Computed values

Compound	Symmetry	System	Method	Remark	Result
Ir(111), with a quarter layer of O in fcc hollows (2×2), after adsorbing 23.6 F per nm²	-	reaction 1/2 F2(g) → F(surface), 1.02 nm² cell	rev-vdW-DF2//r²SCAN+rVV10	r2SCAN+rVV10 missed its lab check; a rebuilt layer, which a real surface needn't reach	mean reaction energy between zero coverage and this coverage -1.92 eV; incremental reaction energy, averaged from 15.7 per nm² up to this coverage -1.73 eV
Ge-Si hydrolysis step in acidic wet etching of SiGe (modeled by the GeH(SiH3)2-SiH3 cluster) with aqueous H3O⁺	-	3 more waters included explicitly, 1 mol dm⁻³ etchant, proceeds directly with no adduct	r²SCAN-D4/SMD//B3LYP-D4	this method missed its lab check; the change with temperature is unreliable; ωB97M-V's barriers for Ge and SiGe are far above those from measured etch rates	common logarithm of the transition-state theory (TST) rate per bond per second in 1 molar etchant at 80 °C -17.6; common logarithm of the transition-state theory (TST) rate per bond per second in 1 molar etchant at 160 °C -13.6
amorphous InGaZnO4 network	-	reaction Zn-O + H2 → Zn-H + H-O of one molecule with one Zn-O bond, at one 1.99 Å bond picked for a low product, with the attacked Zn bonded to 4 O, and the leaving O to 1 Ga, 1 Zn and 1 In at angles of 100° and 116° to the bond	transition-state theory on r²SCAN+rVV10	not checked against measurements; a learned potential made the glass; other bonds change too; the search is unsure in glasses with a metal; reducing the cations instead may be far more favourable; no tunnelling or back reaction	log10 of the first-order rate constant in s⁻¹ at 400 °C for a molecule adjacent to the bond 10.0; log10 of the first-order rate constant in s⁻¹ at 900 °C for a molecule adjacent to the bond 11.5
Mg3CdTe4	P-43m	interstitial C, an ordered alloy	r²SCAN+rVV10 with HSE06 band edges	a lower state may be missing; spin-orbit coupling matters here, and is left out; a charge may not be stable; the host's gap may be too narrow	(+/2+) charge transition level above the VBM 0.27 eV; (+/2+) charge transition level below the CBM 2.49 eV; (2−/−) charge transition level above the VBM 2.54 eV; (2−/−) charge transition level below the CBM 0.21 eV
antipolar orthorhombic Pbca ZrO2 with an yttrium cation fraction of 12.5% and a compensating oxygen-vacancy concentration of 3.12% of O sites	-	in-plane cell vectors of the polar phase's (001) plane scaled by +2% biaxial strain, own orientation of lowest energy, one special quasi-random Zr28Y4O62 cell	DFT (PBEsol)	not checked against measurements	shortest edge length of the pseudo-cubic unit cell 4.999 angstrom; intermediate pseudocubic lattice parameter 5.191 angstrom; longest cell edge in the pseudocubic setting 5.374 angstrom
single Co adatom on Si-substituted Al(111) (Si in 1/4 of the top layer)	-	-	r²SCAN+rVV10	the adatom is metastable, as it's lower once it enters or rearranges the surface; it's partly embedded in the top layer; the added element's arrangement is assumed	energy change for site exchange with a surface atom -1.349 eV
amorphous In-Ga mixed oxide with a molar In-to-Ga ratio of 3:1	-	In atom (neighbours O at 2.00, 2.04, 2.10 and 2.14 Å; nearest metal Ga at 3.25 Å; 2.12 Å from the defect) at an O vacancy (charge +2; the missing O was bonded to 3 In and 1 Ga; nearest metals In at 2.1 Å, In at 2.2 Å, In at 2.6 Å, Ga at 2.6 Å and In at 3.6 Å)	HSE06 on r²SCAN geometries	such values missed their lab check, which had only other elements; a learned potential made the glass	¹¹⁵In quadrupolar coupling constant C_Q -332 MHz; quadrupolar asymmetry 0.48
Cu(111) (clean surface)	-	C atom (bonded to 2 H and 2 C; one of 2 alike) of intact adsorbed BuOH, surface concentration Γ = 1.14 nm⁻²	PBEsol ΔSCF on r²SCAN+rVV10 geometries	not checked against measurements; the hole is probably overscreened in this small cell	core-level C 1s binding-energy shift (relative to C bonded to 2 H and 2 C in gaseous BuOH, a mean over 2 such atoms, after adding the adsorbate-free surface's work function) -0.84 eV
the gas-phase dissociative ionization e⁻ + GaH2(hmds) → GaH(hmds) + H⁺ + 2 e⁻	-	hmds: bis(trimethylsilyl)amido	r²SCAN-D4//ωB97X-D3(BJ)	not checked against measurements	thermochemical threshold Eth(0 K) 16.85 eV
the transition state for diffusion of O into the N-terminated ε-TaN(10-11) surface	-	1.2 O atoms/nm², between its most stable site on the surface and that up to 2.15 Å deep	rev-vdW-DF2	-	lower frequency of the two O modes orthogonal to the reaction coordinate in a rigid host 655 1/cm; upper transverse-mode frequency of oxygen in the rigid-lattice approximation 802 1/cm
amorphous In-Zn mixed oxide with a molar In-to-Zn ratio of 1:2	-	Zn atom (bonded to 4 O; 2.37 Å from the defect) at interstitial H (charge +1; as a hydroxyl; nearest metals Zn at 2.4 Å, Zn at 2.4 Å, Zn at 2.5 Å, Zn at 2.6 Å and In at 2.8 Å)	LAK on r²SCAN geometries	such values missed their lab check; a learned potential made the glass; the sign means little, as η is near 1	C_Q (e²qQ/h) of ⁶⁷Zn -18.6 MHz
reaction Rh(EtCp)(chd)* → Rh(chd)* + (EtCp)* on Rh(111) precovered with 5.7 NH per nm²	-	1.57 nm² cell, chd: 1,3-cyclohexadiene	harmonic transition-state theory on RPBE//rev-vdW-DF2	DFT didn't follow the whole path; may be too fast, as any rise to the separated fragments isn't counted	log10 of the reactive sticking coefficient at 300 °C, neglecting site blocking by the layer -32.4
rutile (titanium(IV) oxide)	-	Al substitutional on Ti paired with a H interstitial (Al(Ti)–H(i)), charge 0, C1 symmetry, local vibrational mode: the 2nd highest of 2, a bend or wag of H across its bond to O	RPBE at r²SCAN's lattice	the perfect host has unstable modes in r2SCAN	harmonic frequency 1037 1/cm
amorphous In-Zn mixed oxide with a molar In-to-Zn ratio of 1:5	-	Zn atom (bonded to 4 O; 3.56 Å from the defect) at an O vacancy holding one H (charge +1; as H on metal; the missing O was bonded to 2 In and 2 Zn; nearest metals Zn at 1.9 Å, In at 2.2 Å, In at 2.4 Å, Zn at 2.7 Å and Zn at 3.6 Å)	DFT (r2SCAN)	such values missed their lab check; a learned potential made the glass	C_Q (e²qQ/h) of ⁶⁷Zn 13.6 MHz; quadrupolar asymmetry 0.41
elemental ruthenium (Ru)	P63/mmc, no. 194	substitutional Rh dopant (Rh(Ru))	DFT (r2SCAN)	-	q_Bader(Rh) -0.23 e; μ(Rh) 0 Bohr magnetons; relaxation volume ΔV_rel 0.2 Å^3; minimum Rh-Ru distance 2.65 angstrom
amorphous In-Ga mixed oxide with a molar In-to-Ga ratio of 1:5	-	O atom (of those within 4 Å) whose 1s level changes most at an O vacancy holding one H (charge +1)	r²SCAN ΔSCF	not checked against measurements; a learned potential made the glass; without the cell's charged background, about 0.2 eV higher per unit of positive charge; some sites aren't minima in HSE06; some sites include a lasting rearrangement of the glass	O 1s ⟨ΔEb⟩ over 24 sites (zero at the mean O binding energy of the film without defects) 0.27 eV; O 1s BE shift vs. the defect-free film's O mean (lowest of 24 sites) -0.51 eV; O 1s core-level binding energy shift relative to the O average in the defect-free film (maximum over 24 sites) 0.86 eV; mean O 1s core-level binding-energy shift over the 11 sites bonded to 3 Ga (relative to the O mean in the defect-free film) 0.26 eV; O 1s XPS binding energy shift from the oxygen average of the defect-free film, mean of the 10 sites coordinated to 1 In and 2 Ga 0.26 eV